Simulation summary

Crystal & Space group & Case & Functional & Remark & Result \\
\hline
wurtzite ZnO with Ca on 4.17% of the cation sites & - & stress-free, one quasi-random Zn46Ca2O48 cell, single domain & HSE06 & the same calculation in r2SCAN+rVV10 missed its lab check & d33 piezoelectric coefficient 11.5 pm/V; d31 piezoelectric coefficient -5.4 pm/V; d15 piezoelectric coefficient -10.3 pm/V; effective thin-film piezoelectric constant d33,f, clamped in plane, along c 5.96 pm/V \\
star-C4 adsorbed on Si-terminated PtSi(011) (axes b < a < c) & - & star-C4: three bare carbon atoms around a fourth & rev-vdW-DF2 & the surface itself rearranges & closest C(ads)–Si(surf) contact 1.83 Å; closest C(ads)–Pt(surf) contact 2.11 Å; longest C–C bond in the adsorbed species 1.51 Å \\
CsCl-type RuAl with a Σ3 (44-5)/(-2-27)[1-10] asymmetric tilt grain boundary & - & - & r2SCAN & not checked against measurements & work of separation relative to the crystal's relaxed free surfaces 4.73 J/m2; bulk W$_{sep}$ on the GB planes 5.65 J/m2 \\
Al(acac)I2 adsorbed on Al/Ir-terminated IrAl(110) & - & acac: acetylacetonate & rev-vdW-DF2 & some starts fell apart, so it may be short-lived & closest Al(ads)–Ir(surf) contact 2.41 Å; shortest Al(adsorbate)–Al(surface) bond length 2.85 Å; closest C(ads)–Ir(surf) contact 2.14 Å; closest O(ads)–Al(surf) contact 1.98 Å; closest O(ads)–Ir(surf) contact 2.22 Å; closest I(ads)–Ir(surf) contact 2.77 Å \\
Ta(CH$_{3}$OH)(CH$_{3}$O)N on N-terminated ε-TaN(10-11) & - & - & RPBE//rev-vdW-DF2 & the same calculation in rev-vdW-DF2 missed its lab check & E$_{f}$ [Ta(s)/CH$_{4}$(g)/H$_{2}$O(g)/NH$_{3}$(g)/H$_{2}$(g) references] 0.08 eV \\
single Co adatom on Si(111), with one CH3 on each top Si atom & - & unreacted on the surface & rev-vdW-DF2 & the same calculation in r2SCAN+rVV10 missed its lab check; an atom lies within the surface & E$_{bind}$ vs. free atom (> 0 if bound) 3.60 eV \\
the reaction CH2CCHCCH* → CH2CCHC* + CH* on Ni/Si-terminated NiSi(111) & - & - & optB88-vdW//rev-vdW-DF2 & not checked against measurements & reaction energy relative to isolated adsorbed species, without coadsorbate interactions 0.55 eV \\
gaseous Ir(N2) & - & name: (dinitrogen)iridium & binary-encounter-Bethe (BEB) theory on Hartree-Fock orbitals with an ωB97M-V threshold & not checked against measurements; Hartree-Fock's electronic state may differ from DFT's & total electron-impact ionization cross section Q$_{ion}$(70 eV) 9.02 Å²; total electron-impact ionization cross section Q$_{ion}$(100 eV) 8.83 Å²; total electron-impact ionization cross section Q$_{ion}$(200 eV) 7.18 Å²; total electron-impact ionization cross section Q$_{ion}$(500 eV) 4.34 Å²; total electron-impact ionization cross section Q$_{ion}$(1000 eV) 2.66 Å² \\
α-Al$_{2}$O$_{3}$ & - & point defect Zn$_\text{Al}$, charge state -1, free-carrier scattering neglected, directionally averaged & r2SCAN + T-matrix and Boltzmann transport & this method missed its lab check on dopants that give free carriers; the defect's scattering is probably a little low & concentration of defects at which the phonon thermal conductivity at 300 K falls by 10% 3.7e+19 cm⁻³; concentration of defects at which the phonon thermal conductivity at 300 K falls by 50% 7.6e+20 cm⁻³ \\
O-covered Mo(110) (0.50 ML, threefold sites, 2×1) & - & N atom (bonded to 2 C and Hf, and to 2 Mo of the surface) of intact adsorbed Hf(NMe2)4, 0.89 nm⁻² coverage & RPBE ΔSCF on r2SCAN+rVV10 geometries & its lab check passed, but had no case like this; partly dissociated, with a bond stretched by over 18%; at best metastable, as a reacted form is lower & N 1s core-level binding energy (CLBE, Fermi-level reference, aligned to one measured peak) 398.46 eV \\
gaseous V(C5H5)2 & - & from the crystal with space group P21/c, 2 formula units per primitive cell & r2SCAN on an unrelaxed geometry taken from a crystal & - & energy of the S = 1/2 state relative to the S = 3/2 state 65 kJ/mol \\
CoH(CO)$_{2}$⁺ + CO + 2e⁻ channel in electron ionization of gas-phase CoH(CO)$_{3}$ & - & - & r2SCAN-D4//ωB97X-D3(BJ) & not checked against measurements & thermochemical reaction threshold ΔE(0 K) 9.70 eV \\
process NH$_{3}$ + GeH$_{2}$(GeH$_{3}$)$_{2}$ → H$_{2}$ + GeH(NH$_{2}$)(GeH$_{3}$)$_{2}$ in the aqueous phase & - & undissociated species, c = 1 mol/L, pure H2O as implicit solvent only & LC-ωPBE-D3(BJ)/SMD//B3LYP-D4 & checked against only a few measurements & reaction Gibbs energy Δ$_{r}$G at 25 °C 36.0 kJ mol⁻¹ \\
gas-phase abstraction Ru(EtCp)(dmpd) + CH3 → Ru(cyclo[C(CH2CH2)CHCHCHCH])(dmpd) + CH4 & - & dmpd: 2,4-dimethylpentadienyl & PW6B95-D3(BJ)//ωB97X-D3(BJ) & the same calculation in ωB97M-V missed its lab check on transition metals' reaction enthalpies & ΔH$_{r}$(T = 298 K) 26.7 kJ mol⁻¹ \\
amorphous In-Ga-Zn-O (In:Ga:Zn = 1:2:1) & - & O atom (neighbours Ga at 1.83 Å (which has 5 O), Ga at 1.88 Å (4 O), In at 2.14 Å (6 O); 2.69 Å from the defect) at interstitial H (charge -1; as H on metal; nearest metals Zn at 1.7 Å, Ga at 1.9 Å, Zn at 2.6 Å, Ga at 2.9 Å and In at 3.0 Å) & LAK on r2SCAN geometries & such values missed their lab check; a learned potential made the glass; usually not the lowest form at this charge; includes a lasting rearrangement of the glass & ¹⁷O quadrupole coupling constant (C_Q) 3.23 MHz; EFG tensor asymmetry 0.83 \\
gaseous RhOBr & - & name: bromooxorhodium & CCSD(T)//ωB97X-D3(BJ) & not checked against measurements; a ground state's spin is unsure & IE_ad 9.76 eV \\
an isolated pair of neutral Kr and Ag atoms & - & lowest electronic state found, head-on collision, by centre-of-mass energy & scalar-relativistic PBE0 & not checked against measurements & minimum interatomic separation R$_{min}$ in a collision at 1 eV 2.311 Å; minimum interatomic separation R$_{min}$ in a collision at 3 eV 2.014 Å; minimum interatomic separation R$_{min}$ in a collision at 10 eV 1.709 Å; minimum interatomic separation R$_{min}$ in a collision at 30 eV 1.437 Å; minimum interatomic separation R$_{min}$ in a collision at 100 eV 1.148 Å; minimum interatomic separation R$_{min}$ in a collision at 300 eV 0.910 Å \\
amorphous Si3N4 with 4.3 NH2 and 4.3 NH per nm² & - & surface Si atom (bonded to 3 N, and to C of the adsorbate; 0.9 Å below the adsorbate-free surface's top heavy atom) beside reacted C2H4 (inserted into a surface Si-N bond), coverage 0.86 per nm² & r2SCAN ΔSCF on r2SCAN+rVV10 geometries & its lab check passed, but had no case like this; one small patch, and a learned potential made the glass; the surface is metastable, as it has a lower form; other products may be lower & Si 2p3/2 binding energy (referenced to the vacuum level of the adsorbate-free surface, calibrated to one measured line) 105.28 eV; ΔBE(Si 2p3/2) vs. the substrate peak 0.05 eV; initial-state term of ΔE$_{B}$(Si 2p3/2) relative to the substrate line -0.19 eV; final-state (screening) contribution to the Si 2p3/2 binding energy shift from the substrate line 0.24 eV \\
amorphous In-Ga-Zn-O (In:Ga:Zn = 2:1:1) & - & O atom (bonded to 4 In; 3.72 Å from the defect) at interstitial H (charge -1; as a hydroxyl; nearest metals In at 2.5 Å, In at 2.7 Å, Zn at 2.8 Å, Zn at 2.8 Å and In at 2.9 Å) & LAK on r2SCAN geometries & such values missed their lab check; a learned potential made the glass; the structure isn't a minimum in HSE06; metals trap two of the electrons, and in HSE06 such forms are almost never as stable as charge +1; includes a lasting rearrangement of the glass & ¹⁷O quadrupole coupling constant (C_Q) -2.59 MHz \\
Ti on free-standing 1L h-BN with a single-ring hexavacancy & - & at the site where it adsorbs & r2SCAN+rVV10 & - & Bader charge of Ti 1.43 e; Hirshfeld atomic spin moment, Ti 1.37 Bohr magnetons; total magnetic moment 2 Bohr magnetons; closest Ti–N distance 2.06 Å; closest Ti–B distance 2.34 Å \\
e + RuOI$_{2}$ → I + RuOI+ + 2e (dissociative ionization, gas phase) & - & - & PBE0-D3(BJ)//ωB97X-D3(BJ) & not checked against measurements; a ground state's spin is unsure & thermochemical reaction threshold ΔE(0 K) 11.37 eV \\
pristine W(110) & - & reaction Mo(C6H6)2 → C12H11Mo* + H* (by C-H scission) at a full inhibitor layer of (dimethylamino)trimethylsilane (bound by SiMe3(NMe2) → SiC5H14N* + ½ H2; 2.0 per nm²), less one molecule per cell,, lateral cell area: 1.48 nm² & r2SCAN+rVV10 & - & Bader charge of the reacting W atom at the transition state 0.36 e; Bader charge of the reacting C atom at the transition state -0.45 e; Bader charge of the reacting H atom at the transition state -0.16 e \\
gaseous Fe(allyl)⁺ & - & triplet, cation of: (allyl)iron & PBE0-D3(BJ)//ωB97X-D3(BJ) & a ground state's spin is unsure & electronic spin-state splitting E$_{quintet}$ − E$_{triplet}$ 0.02 eV \\
cyclic adsorbate cyclo[C(C)CCC(C)CHCH] on a Ru(10-15) slab & - & - & r2SCAN+rVV10//rev-vdW-DF2 & the same calculation in rev-vdW-DF2 missed its lab check & formation energy ΔE$_{f}$ with respect to gaseous CH$_{4}$ and H$_{2}$ 9.90 eV \\
amorphous In-Zn-O with In:Zn = 1:3 & - & Zn atom (neighbours O at 1.95, 1.96, 2.04 and 2.25 Å; nearest metal Zn at 2.64 Å; 1.75 Å from the defect) at an O vacancy (charge +1; the missing O was bonded to 2 In and 1 Zn; nearest metals Zn at 1.8 Å, In at 2.2 Å, In at 2.3 Å, Zn at 3.2 Å and Zn at 3.3 Å) & HSE06 on r2SCAN geometries & a learned potential made the glass; it may ionize in a larger cell; this form is never the stable one in HSE06 & integrated s spin density within the atom's PAW sphere 0.004 electrons; p-orbital spin population in the atom's PAW sphere 0.008 electrons; d-projected spin population within the atomic PAW sphere 0.011 electrons \\
tetragonal (P42/nmc) HfO$_{2}$ co-doped with 3.12 at.% In and 3.12 at.% Ta (cation basis) & - & zero pressure, one Hf$_{30}$InTaO$_{64}$ SQS & LDA & the same calculation in r2SCAN+rVV10 missed its lab check & relative energy with respect to the ferroelectric Pca2_1 phase 67.6 meV per formula unit \\
host-network oxygen near the interface of a-InGaZnO$_{4}$ covered by a-HfO$_{2}$ & - & 6.5 Å into the amorphous InGaZnO4 from interface 2, total charge +1, reaction: O-H → H on another O, sought towards the channel's middle & HSE06 & one path at one site in one model; not checked against measurements & forward reaction barrier 0.38 eV; reverse energy barrier 0.79 eV; total-energy change from initial to final state -0.41 eV \\
Si-F bond cleavage in Si(SiH$_{3}$)$_{3}$-F (cluster model of halogen-etched Si) by aqueous OH⁻ & - & associative attack at 1 molar etchant, with 2 more water molecules included explicitly & ωB97M-V/SMD//B3LYP-D4 & this method missed its lab check & electronic energy of the entrance-channel complex relative to the separated-reactant asymptote -19.8 kJ mol⁻¹; electronic energy of the adduct intermediate relative to the separated reactants -90.7 kJ mol⁻¹; electronic energy change from the isolated reactants to transition state 2 (Si-F bond dissociation) -82.9 kJ mol⁻¹; electronic energy of the product complex relative to the isolated reactants -102.5 kJ mol⁻¹ \\
short-circuited Al(111)/wurtzite Al$_{0.67}$Sc$_{0.33}$N(0001)/Al(111) capacitor & - & 8 cation planes thick, ordered alloy with zigzag chains of the rarer cation, fcc Al strained to fit the film, abrupt single-domain model, with 1 N removed and 1 O added for each outermost cation at its top interface, at the top electrode & LDA on r2SCAN+rVV10 geometries & the same calculation in r2SCAN+rVV10 missed its lab check; an electrode reconstructed; carriers spilled into the film in r2SCAN+rVV10, so barriers and fields reflect a pinned band edge, not the interface; includes any change in the interface's bonding & Δφ$_{Bn}$ on switching P from pointing toward the electrode to pointing away from it 0.82 eV \\
L12 VRh$_{3}$ & - & geometry optimized at the r²SCAN level & r2SCAN & - & ρ₀λ product (constant mean free path approximation) 9.27 ×10⁻¹⁶ Ω m² \\
monoclinic HfO$_{2}$ & P2$_{1}$/c & point defect Mo$_\text{Hf}$, charge +1, spin 1/2, about C1 symmetry, nucleus: Hf with 7 O at 2.03 to 2.24 Å, 3.29 Å from the atom with the most spin & PBEsol on HSE06 geometries & hardly checked against measurements for such a metal; the isotropic part lacks core polarization & ¹⁷⁷Hf isotropic hyperfine parameter a$_{iso}$ 10.6 MHz; dipolar ¹⁷⁷Hf hyperfine coupling constant T (A∥ = a$_{iso}$ + 2T) 0.60 MHz \\
InP & - & point defect Fe$_\text{In}$, charge q = 0, 2S = 5 & HSE06 (partly with r2SCAN force constants) + T-matrix and Boltzmann transport & the same calculation in r2SCAN missed its lab check; leaves out scattering by the defect's spin or reorientation & concentration of defects at which the phonon thermal conductivity at 300 K falls by 10% 1.1e+19 cm⁻³; concentration of defects at which the phonon thermal conductivity at 300 K falls by 50% 1.4e+20 cm⁻³ \\